Computed values

Formula & Case & Functional & Remark & Result \\
\hline
clean Si(111)-2×2 with adatoms & band of the umbrella of SiH3 bonded to Si (2 modes per cell) at the reacting site after the step Si2H6(g) → SiH3* + SiH3* (at an adatom and the nearest rest atom (bare Si and bare Si)), 1.5 nm² cell & GGA-PBEsol & not checked against measurements; the product may have lower forms; rough, from few k-points & sum of the two in-plane components of the infrared intensity per cell 4.9 km/mol \\
hydroxylated (111) facet of bixbyite-structured In$_2$O$_3$ with 3.4 bridged OH groups/nm² & band of the rock of CH3 bonded to Si (mixed with the antisymmetric Si-C stretch of CH3 bonded to Si; the 3rd highest in wavenumber of 3 such; 3 modes per cell) at the reacting site after the step O-H* + SiMe3(NMe2) → O-SiMe3* + HNMe2, 1.8 nm² surface cell & rev-vdW-DF2 & not checked against measurements; the product may have lower forms & IR intensity per cell with the field normal to the surface 0.6 km/mol \\
β-Si3N4(0001) with 6.0 NH2 and 6.0 NH per nm² & band of the wag of NH2 bonded to two Si (mixed with the twist of NH2 bonded to two Si; one mode per cell) at the reacting site after the step N-H* + MoCl5 → N-MoCl4* + HCl, 1.5 nm² cell & rev-vdW-DF2 & not checked against measurements; the product may have lower forms & IR intensity per cell with the field normal to the surface 12 km/mol \\
a-SiO$_2$ with 4.1 surface OH sites per nm² & band of the bend of CH bonded to two C and Hf (the 5th highest in wavenumber of 6 such; 2 modes per cell) at the reacting site after the step O-H* + O-Hf(C5H5)(NMe2)2* → (O)2Hf(C5H5)(NMe2)* + HNMe2 (earlier: HfCp(NMe2)3 binds at O-H and loses NMe2 as HNMe2), 1.5 nm² surface cell & rev-vdW-DF2 & not checked against measurements; one small patch, and a learned potential made the glass; the product may have lower forms & IR intensity per cell with the field normal to the surface 0.6 km/mol \\
AlN(10$\bar{1}$0) with 1 ML NH$_2$ atop surface Al and 1 ML H atop surface N (one per site) & band of the rock of CH3 bonded to N (mixed with the rock of CH3 bonded to C; skeletal bend at N bonded to two C and Hf; the 3rd highest in wavenumber of 3 such; one mode per cell) at the reacting site after the step N-H* + Hf(NEtMe)4 → N-Hf(NEtMe)3* + HNEtMe, 0.9 nm² surface cell & rev-vdW-DF2 & not checked against measurements; the product may have lower forms & IR intensity per cell with the field normal to the surface 4.3 km/mol \\
pristine Cu(111) slab & band of the bend of CH bonded to two C (mixed with the bend of CH bonded to two C and Cu; the 7th highest in wavenumber of 8 such; one mode per cell) at the reacting site after the step aniline → NHPh* + H* (aniline dissociates at a bond to H), 0.9 nm² surface cell & rev-vdW-DF2 & not checked against measurements; the product may have lower forms & IR intensity per cell with the field normal to the surface 0.4 km/mol \\
hydroxylated ($\bar{1}$11) surface of monoclinic HfO$_2$ with 2.3 terminal OH/nm² and 2.3 bridging OH/nm² & band of the bend of OH bonded to two Hf (one mode per cell) at the reacting site after the step OH* + CF3COOH → O2CCF3* + H2O, 1.3 nm² surface cell & rev-vdW-DF2 & not checked against measurements; the product may have lower forms & IR intensity per cell with the field normal to the surface 4.2 km/mol \\
Ge(100)-(2×1) surface made up of H–Ge–Ge–OH dimers with all OH groups on one side of the row & band of the rock of CH3 bonded to C (mixed with the rock of CH3 bonded to N; the highest in wavenumber of 3 such; 4 modes per cell) at the reacting site after the step O-H* + Hf(NEtMe)4 → O-Hf(NEtMe)3* + HNEtMe, 1.3 nm² surface cell & rev-vdW-DF2 & not checked against measurements; the product may have lower forms & IR intensity per cell with the field normal to the surface 11 km/mol \\
OH-terminated α-Al$_2$O$_3$(0001) with 15.3 bridging OH nm⁻² & band of the O-H stretch of hydrogen-bonded OH bonded to two Al (2 modes per cell) at the reacting site before the step O-H* + Hf(MeCp)2Me(OMe) → O-Hf(MeCp)2(OMe)* + CH4, 1.4 nm² surface cell & GGA-PBEsol & not checked against measurements & IR intensity per cell with the field normal to the surface 0.4 km/mol \\
4H-SiC(0001) slab with one H adsorbed on every first-layer Si atom & band of the Si-H stretch of SiH bonded to three C (5 modes per cell) at the reacting site before the step Si-H* + MoO2Cl2 → Si-MoO2Cl* + HCl, 1.0 nm² surface cell & r2SCAN+rVV10 & not checked against measurements & IR intensity per cell with the field normal to the surface 82 km/mol \\
amorphous Si$_2$N$_2$O with surface NH$_2$ (1.7 nm⁻²), OH (3.4 nm⁻²) and NH (3.4 nm⁻²) & band of the N-H stretch of hydrogen-bonded NH bonded to two Si (the lower in wavenumber of 2 such; one mode per cell), 1.2 nm² surface cell & r2SCAN+rVV10 & not checked against measurements; one small patch, and a learned potential made the glass & IR intensity per cell with the field normal to the surface 12 km/mol \\
pristine Ru(0001) slab & band of the up-and-down vibration of H bonded to three Ru (2 modes per cell) at the reacting site after the step H2 → H* + H* (H2 dissociates at a bond to H), 1.0 nm² surface cell & r2SCAN+rVV10 & not checked against measurements; the product may have lower forms & IR intensity per cell with the field normal to the surface 0.7 km/mol \\